Simulation summary

1. structurally distorted (100)-oriented cubic TaN with a bare surface, surface Ta atom (bonded to 5 N, and to C of the adsorbate; 0.7 Å below the adsorbate-free surface's top heavy atom) beside reacted hexafluorobutadiene (split into C4F2 (on N and Ta) and 4 × F (on Ta)), coverage 0.65 per nm²: r2SCAN ΔSCF on r2SCAN+rVV10 geometries (remark: its lab check passed, but had no case like this; the thin slab distorts; the surface is metastable, as it has a lower form; the slab is probably too thin, so it may be 0.4 eV off; other products may be lower) Ta 4f7/2 BE shift from the substrate signal -0.64 eV, initial-state part of BE(Ta 4f7/2) − BE(substrate Ta 4f7/2) -0.91 eV, final-state term of ΔE_B(Ta 4f7/2) relative to the substrate peak 0.27 eV